{"formula": "hydroxylated α-Al₂O₃(0001) with 15.3 bridging OH/nm²", "case": "reaction Ru(dmbd)(CO)3 → Ru(dmbd)(CO)2* + CO (neutral ligand's displacement; dmbd = 2,3-dimethylbutadiene), 1.37 nm² slab cell", "xc": "r2SCAN+rVV10", "transition-state interatomic distance of the Ru–O bond made in the reaction [Å]": 3.78, "transition-state interatomic distance of the Ru–C bond broken in the reaction [Å]": 3.27, "lower bound on the imaginary frequency of the transition state [1/cm]": 68}
{"formula": "clean NiSi(010) (Pnma setting, b the shortest axis)", "case": "reaction RuO4 → RuO3* + O*, lateral cell area: 1.13 nm²", "xc": "r2SCAN+rVV10", "remark": "a structure isn't fully relaxed; other bonds change too; the slab has a lower form", "Ru–O separation at the saddle point for the bond that breaks [Å]": 2.68, "lower bound on the imaginary frequency of the transition state [1/cm]": 48, "zero-point vibrational energy (ZPVE) correction to the transition-state energy vs separated reactants [eV]": 0.03}
{"formula": "amorphous SiO2 with 4.1 OH per nm²", "case": "reaction Ru(acac)2(CO)2 → Ru(acac)2(CO)* + CO (Ru(acac)2(CO)2 = bis(acetylacetonato)dicarbonylruthenium), 1.45 nm² cell", "xc": "r2SCAN+rVV10", "remark": "one patch of a glass that a learned potential made; the slab has a lower form", "dTS(Ru–O) of the bond formed in the reaction [Å]": 2.78, "Ru–C separation at the saddle point for the bond that breaks [Å]": 2.89, "lower bound on the imaginary frequency of the transition state [1/cm]": 117}
{"formula": "amorphous TiO₂ film surface with an areal OH density of 4.1/nm²", "case": "reaction RuCpEt(CO)2 → Ru(C5H5)Et(CO)* + CO (RuCpEt(CO)2 = dicarbonyl(cyclopentadienyl)(ethyl)ruthenium), lateral cell area: 1.46 nm²", "xc": "r2SCAN+rVV10", "remark": "one patch of a glass that a learned potential made", "dTS(Ru–O) of the bond formed in the reaction [Å]": 2.46, "Ru–C separation at the saddle point for the bond that breaks [Å]": 2.50, "lower bound on the imaginary frequency of the transition state [1/cm]": 134}
{"formula": "hydroxylated m-HfO₂(-111) (2.3 terminal OH nm⁻², 2.3 bridging OH nm⁻²)", "case": "reaction Ru(chd)(CO)3 → Ru(chd)(CO)2* + CO (neutral ligand's displacement; chd = 1,3-cyclohexadiene), 1.31 nm² slab cell", "xc": "r2SCAN+rVV10", "transition-state interatomic distance of the Ru–O bond made in the reaction [Å]": 2.67, "transition-state interatomic distance of the Ru–C bond broken in the reaction [Å]": 2.49, "lower bound on the imaginary frequency of the transition state [1/cm]": 124}